{"formula": "Sr5Mo3O12", "sg": "P21/c", "xc": "DFT (r2SCAN)", "net spin moment [μ_B/atom]": 0.00}
{"formula": "CuBSeS", "sg": "Cc, No. 9", "xc": "DFT (r2SCAN)", "net spin moment [μ_B/atom]": 0.00}
{"formula": "Zn5O4", "sg": "I-4, No. 82", "xc": "r2SCAN+rVV10", "net spin moment [μ_B/atom]": 0.00}
{"formula": "NbMoMn3P5", "sg": "R3m", "xc": "r2SCAN+rVV10", "remark": "the magnetic order is undecided", "net spin moment [μ_B/atom]": 0.00}
{"formula": "MgPNS2", "sg": "I41/a, No. 88", "xc": "r2SCAN+rVV10", "net spin moment [μ_B/atom]": 0.00}
{"formula": "HfNbNi2", "sg": "R3m, No. 160", "xc": "DFT (r2SCAN)", "remark": "the magnetic order is undecided", "net spin moment [μ_B/atom]": 0.01}
{"formula": "MgCo2O3", "sg": "Cmmm", "xc": "r2SCAN+U", "net spin moment [μ_B/atom]": 0.00}
{"formula": "FeIn4Si5", "sg": "P3m1, No. 156", "xc": "DFT (r2SCAN)", "remark": "the magnetic order is undecided", "net spin moment [μ_B/atom]": 0.01}
{"formula": "Mg2Be3CN2", "sg": "P63/mmc, No. 194", "xc": "DFT (r2SCAN)", "net spin moment [μ_B/atom]": 0.00}
{"formula": "ordered CoGa0.5Al0.5", "sg": "P4/mmm, No. 123", "xc": "DFT (r2SCAN)", "net spin moment [μ_B/atom]": 0.00}
{"formula": "RuPoBr6", "sg": "P-1, No. 2", "xc": "r2SCAN+rVV10", "net spin moment [μ_B/atom]": 0.00}
{"formula": "TiMnRuAl", "sg": "F-43m, No. 216", "xc": "r2SCAN+rVV10", "net spin moment [μ_B/atom]": 0.00}
{"formula": "Zr6AlGe", "sg": "Cm", "xc": "DFT (r2SCAN)", "remark": "the magnetic order is undecided", "net spin moment [μ_B/atom]": 0.01}
{"formula": "SnGe2Sb", "sg": "Imma", "xc": "DFT (r2SCAN)", "net spin moment [μ_B/atom]": 0.00}
{"formula": "SnS2", "sg": "P63/mmc, No. 194", "xc": "r2SCAN+rVV10", "net spin moment [μ_B/atom]": 0.00}
{"formula": "BaSn2AsN", "sg": "Pc, No. 7", "xc": "DFT (r2SCAN)", "net spin moment [μ_B/atom]": 0.00}
{"formula": "NiAuS2", "sg": "R-3m, No. 166", "xc": "DFT (r2SCAN)", "net spin moment [μ_B/atom]": 0.00}
{"formula": "HfCo6Pd8", "sg": "P-3, No. 147", "xc": "DFT (r2SCAN)", "remark": "the magnetic order is undecided", "net spin moment [μ_B/atom]": 0.77}
{"formula": "FeNb5O14", "sg": "P-1, No. 2", "xc": "hybrid DFT (HSE06)", "remark": "the magnetic order is undecided", "net spin moment [μ_B/atom]": 0.00}
{"formula": "WPN3", "sg": "P-6m2, No. 187", "xc": "r2SCAN+rVV10", "net spin moment [μ_B/atom]": 0.00}
{"formula": "Mn4O3(SO4)", "sg": "P1", "xc": "r2SCAN+U", "net spin moment [μ_B/atom]": 0.00}
{"formula": "Ta2MoC2", "sg": "P4/m, No. 83", "xc": "DFT (r2SCAN)", "net spin moment [μ_B/atom]": 0.00}
{"formula": "BaTiP2", "sg": "P4/nmm, No. 129", "xc": "DFT (r2SCAN)", "net spin moment [μ_B/atom]": 0.00}
{"formula": "CuC", "sg": "Cmcm, No. 63", "xc": "r2SCAN+rVV10", "net spin moment [μ_B/atom]": 0.00}